{"formula": "a-InGaZnO4", "case": "reaction Zn-O + NH3 → Zn-NH2 + H-O of one molecule with one Zn-O bond, one 1.97-Å bond chosen as typical, the Zn under attack bonded to 5 O, the departing O to 1 Ga, 1 Zn and 1 In at 99° and 126° to that bond", "xc": "r2SCAN on r2SCAN+rVV10 geometries", "remark": "not checked against measurements; a learned potential made the glass; other bonds change too; the search is unsure in glasses with a metal", "energy of the molecule beside the bond before it reacts (relative to the free gas and the empty glass) [eV]": 1.10}
{"formula": "a-WO3", "case": "reaction W-O + H2O → W-OH + H-O of one molecule with one W-O bond, one bond selected for low E_TS, r = 1.76 Å, CN(attacked W) = 5 O, CN(leaving O) = 2 W, θ(W–O–W) = 126°", "xc": "r2SCAN on r2SCAN+rVV10 geometries", "remark": "not checked against measurements; a learned potential made the glass; other bonds change too; its cells are open ones, with large voids; the search is unsure in glasses with a metal", "energy of the molecule beside the bond before it reacts (relative to the free gas and the empty glass) [eV]": -0.63}